Calculated properties

According to r2SCAN, Cu2 Pd1 Rh1 Sc4 [R-3m] has a resistivity × MFP, worst axis of 11.0 ×10⁻¹⁶ Ω m².
At the r2SCAN level, Ca2 Ga1 Si3 [Fmmm] shows a resistivity × MFP, worst axis of 29.3 ×10⁻¹⁶ Ω m².
At the r2SCAN level, Cu2 Pt1 Ti1 [P21/m] shows a resistivity × MFP, worst axis of 15.8 ×10⁻¹⁶ Ω m².
According to r2SCAN, Au1 Cu3 La4 [Pmm2] has a resistivity × MFP, worst axis of 24.5 ×10⁻¹⁶ Ω m² and a spin polarisation of the current of -8 %.
According to r2SCAN, ordered Hf1.5Zr1.5Al [R32] has a resistivity × MFP, worst axis of 16.2 ×10⁻¹⁶ Ω m² and a spin polarisation of the current of 6 %.
At the r2SCAN level, Ge2 Ni1 Zr2 [C2/m] shows a resistivity × MFP, worst axis of 25.1 ×10⁻¹⁶ Ω m².
At the r2SCAN level, Hf1 Rh1 Ti1 Zr1 [Imm2] shows a resistivity × MFP, worst axis of 31.7 ×10⁻¹⁶ Ω m².
According to r²SCAN+rVV10, Bi1 Ge2 Sr2 [P4/mbm] has a resistivity × MFP, worst axis of 40.2 ×10⁻¹⁶ Ω m².
According to r2SCAN, Au4 La2 Si3 Zn1 [P-4m2] has a resistivity × MFP, worst axis of 25.9 ×10⁻¹⁶ Ω m².
At the r2SCAN level, Cu8 Hf1 Mg3 [P3m1] shows a resistivity × MFP, worst axis of 18.2 ×10⁻¹⁶ Ω m².
At the r2SCAN level, B2 Co7 La3 [C2/m] shows a resistivity × MFP, worst axis of 24.0 ×10⁻¹⁶ Ω m² and a spin polarisation of the current of 10 %.
According to r2SCAN, BaSrCa2Pt [P4/mmm] has a resistivity × MFP, worst axis of 30.6 ×10⁻¹⁶ Ω m² and a spin polarisation of the current of -13 %.
At the r2SCAN level, Fe2Pt6Au [C2/m] shows a resistivity × MFP, worst axis of 17.1 ×10⁻¹⁶ Ω m² and a spin polarisation of the current of 51 %.
At the r2SCAN level, Al9 Rh3 Zr2 [C2/c] shows a resistivity × MFP, worst axis of 137 ×10⁻¹⁶ Ω m².
According to r²SCAN+rVV10, Tl2Cu2MnTe4 [C2/m] has a resistivity × MFP, worst axis of 48.5 ×10⁻¹⁶ Ω m² and a spin polarisation of the current of 51 %.
According to r2SCAN, Pt6Cu5Si [Cmmm] has a resistivity × MFP, worst axis of 12.6 ×10⁻¹⁶ Ω m².
According to r2SCAN, Al2 C2 Ta3 Ti1 [P3m1] has a resistivity × MFP, worst axis of 50.1 ×10⁻¹⁶ Ω m².
According to r2SCAN, Co4 Ir5 [I4/mmm] has a resistivity × MFP, worst axis of 15.2 ×10⁻¹⁶ Ω m².
According to r2SCAN, W2SiP [P4mm] has a resistivity × MFP, worst axis of 14.1 ×10⁻¹⁶ Ω m².
At the r2SCAN level, La3Rh2IrSn3 [P-62m] shows a resistivity × MFP, worst axis of 22.4 ×10⁻¹⁶ Ω m².
According to r²SCAN+rVV10, AgTeSe3 [C2/m] has a resistivity × MFP, worst axis of 648 ×10⁻¹⁶ Ω m².
At the r2SCAN level, Co2 La3 N3 Si2 [I4/mmm] shows a resistivity × MFP, worst axis of 63.9 ×10⁻¹⁶ Ω m².
According to r2SCAN, B6 Cr2 Mg1 [Immm] has a resistivity × MFP, worst axis of 25.4 ×10⁻¹⁶ Ω m².
At the r2SCAN level, La3 Pd12 Zr1 [P4/mmm] shows a resistivity × MFP, worst axis of 27.6 ×10⁻¹⁶ Ω m².